Calculations on 3R-MoSSe (R3m) (-1.5% biaxial strain in the (0001) plane) with r2SCAN+D3(BJ) yield a relative change in the (0001) interplanar spacing of 0.873 %.
With r²SCAN, we obtain for InRh₂Fe (R-3m) ((0001) biaxial strain, ε = -1%) (remark: not the ground state) a relative change in the (0001) interplanar spacing of 0.926 %.
With r2SCAN+D3(BJ), we obtain for Hf3S2Se3Te (P3m1) (-0.8% biaxial strain in the (0001) plane) a relative change in the (0001) interplanar spacing of 0.336 %.